DFT results

Crystal; Space group; Case; Method; Remark; Result
shorted capacitor of polar (Pca21) ZrO2 (001) on Ti-ended TiN(111) and under Mo(110); -; 8 cation planes thick, rock-salt TiN and bcc Mo strained to fit the film, abrupt single-domain model, polarization counted from cubic fluorite, polarized toward the top interface, at the interface that the polarization points toward; r2SCAN+rVV10; not checked against measurements; "distance between the film's outermost cation plane and the first electrode plane 2.55 Å; buckling of the interfacial electrode plane 0.36 Å; electrode Bader charge (half nearest the interface) 0.28 e/nm²; ⟨q_Bader⟩ of the film's outermost O atoms -1.27 e; maximum O–cation rumpling at the film's termination (positive for O outward) 1.13 Å"
Nb2N; P-31m; O at a vacancy trap on the N sublattice, the lowest of the inequivalent N sites, O next to 6 Nb; r²SCAN; rough, from a coarse k-mesh; Ω_rel 0.2 Å³
monoclinic HfO2; -; niobium replacing hafnium, charge 0, spin 1/2, about C1 symmetry, nucleus: Hf with 7 O at 2.03 to 2.26 Å, 3.28 Å from the atom with the most spin; PBEsol on HSE06 geometries; "hardly checked against measurements for such a metal; the isotropic part lacks core polarization"; "Hf-177 isotropic HFCC 7.48 MHz; ¹⁷⁷Hf anisotropic hyperfine parameter b (A∥ = a + 2b) 0.32 MHz"
oxygen-doped P6₃mc InN with 1.39% substitution on the nitrogen sublattice (4.5×10²⁰ dopant atoms/cm³); -; periodic array of neutral dopants, at the undoped r2SCAN lattice, no spin-orbit coupling; r²SCAN; the same calculation in HSE06 missed its lab check; "m_opt,∥c (undoped host, RBA, matched electron concentration) 0.314 m_e; m_opt,⊥c (undoped host, RBA, matched electron concentration) 0.344 m_e"
gas-phase dissociation MnCp(CO)(PH3) → Mn(CO)(PH3) + Cp; -; -; r2SCAN-D4//ωB97X-D3(BJ); "not checked against measurements; a ground state's spin is unsure"; dissociation energy at 0 K 3.64 eV
clean (100) surface of TiN; -; one impact of a neutral 35 eV Ar atom, incident along the normal, aimed at a point 0.1 Å from the highest atom, which is N, on a line that passes 0.10 Å from N at the top and 0.10 Å from Ti 2.2 Å below the top, slab at 0 K, depths below the host's highest atom, negative above it; r2SCAN molecular dynamics; one trajectory, not a mean; "lattice kinetic energy of the slab at time 1 fs 0.00 eV; lattice kinetic energy of the slab at time 6 fs 0.00 eV; lattice kinetic energy of the slab at time 11 fs 0.02 eV; lattice kinetic energy of the slab at time 16.3 fs 0.81 eV; lattice kinetic energy of the slab at time 22.6 fs 6.11 eV; lattice kinetic energy of the slab at time 25.4 fs 7.29 eV"
CaF2; Fm-3m; diffusion of calcium-site lithium via calcium vacancies, path: the lowest for long-range travel, charge -3; r²SCAN; "the pair may not be bound; not checked against measurements"; "lowest eigenvalue of the saddle-point elastic dipole tensor relative to the orientation-averaged ground state (positive for lattice expansion) -3.7 eV; middle eigenvalue of ΔP = P_saddle − ⟨P_ground state⟩, with ⟨ ⟩ the average over orientations (positive for lattice expansion) 3.9 eV; largest principal value of the saddle-point elastic dipole tensor relative to the orientationally averaged ground-state dipole tensor (positive for lattice expansion) 12.5 eV"
C; Fd-3m; substitutional germanium impurity paired with a substitutional aluminum impurity, charge +1; r²SCAN; "such values missed their lab check; one k-point can split like atoms by about 0.3 eV"; "initial-state chemical shift of the C 1s binding energy with respect to the defect-free host, averaged over 3 atoms located 1.8 Å from the center of the defect -0.19 eV; initial-state chemical shift of the C 1s binding energy with respect to the defect-free host, averaged over 3 atoms located 2.5 Å from the center of the defect -0.39 eV; initial-state chemical shift of the C 1s binding energy with respect to the defect-free host, averaged over 3 atoms located 2.7 Å from the center of the defect 2.01 eV; initial-state chemical shift of the C 1s binding energy with respect to the defect-free host, averaged over 2 atoms located 3.0 Å from the center of the defect 0.50 eV; initial-state chemical shift of the C 1s binding energy with respect to the defect-free host, averaged over 3 atoms located 3.1 Å from the center of the defect 1.80 eV; initial-state chemical shift of the C 1s binding energy with respect to the defect-free host, averaged over 2 atoms located 4.0 Å from the center of the defect 1.00 eV"